We ran detailed balance with unit sticking on r²SCAN+rVV10//rev-vdW-DF2 on Mo(C6H6)2 on the (111) surface of molybdenum (remark: the same calculation in rev-vdW-DF2 missed its lab check on binding energies) and found that its log10 of the desorption rate constant in s⁻¹ (200 °C) is -2.5, its log10 of the desorption rate constant in s⁻¹ (300 °C) is 0.8 and its log10 of the desorption rate constant in s⁻¹ (400 °C) is 3.1.

We ran detailed balance with unit sticking on optB88-vdW//rev-vdW-DF2 on Si2H6 on Si-terminated hexagonal MoSi2(10-11) (remark: the same calculation in rev-vdW-DF2 missed its lab check on binding energies) and found that its log10 of the desorption rate constant in s⁻¹ (200 °C) is 10.4, its log10 of the desorption rate constant in s⁻¹ (300 °C) is 11.1 and its log10 of the desorption rate constant in s⁻¹ (400 °C) is 11.5.

We ran detailed balance with unit sticking on r²SCAN+rVV10//rev-vdW-DF2 on AlCl3 on the (0001) surface of ruthenium (remark: the same calculation in rev-vdW-DF2 missed its lab check on binding energies; some starts fell apart, so it may be short-lived) and found that its log10 of the desorption rate constant in s⁻¹ (200 °C) is -11.5, its log10 of the desorption rate constant in s⁻¹ (300 °C) is -6.7 and its log10 of the desorption rate constant in s⁻¹ (400 °C) is -3.4.